| Formula | Symmetry | Case | Method | Result |
|---|---|---|---|---|
| Fr5HF4 | I4/m | - | r2SCAN | E_f -2.25 eV per atom |
| Ba2Pd3Ga4Sn | C222 | neutral Ga vacancy (site 1 of 3), 30-atom cell | r2SCAN | average outward relaxation of the first-neighbor shell around the defect 0.107 Å; maximum atomic displacement in the host lattice 0.186 Å |